WMoSe2Te2 (Pmm2)
functional: SOGGA
calculated largest spacing between adjacent energy levels near the Fermi level: 0.741 eV
calculated gap between the highest occupied and lowest unoccupied levels: 0.741 eV

ZnAlSiN3 (P1), B replacing Al (B_Al), 1 in 6
functional: HSE06 hybrid DFT
calculated largest spacing between adjacent energy levels near the Fermi level: 4.930 eV
calculated gap between the highest occupied and lowest unoccupied levels: 4.930 eV

KMnCO3F (P-6c2)
functional: DD-r2SCANH
remark: not the ground state
calculated largest spacing between adjacent energy levels near the Fermi level: 6.980 eV
calculated gap between the highest occupied and lowest unoccupied levels: 6.980 eV
highest spin moment of any atom: 4.476 Bohr magnetons

InSb
functional: HISS
calculated largest spacing between adjacent energy levels near the Fermi level: 0.718 eV
calculated gap between the highest occupied and lowest unoccupied levels: 0.718 eV
experiment: band gap = 0.18 eV (zincblende, 298 K)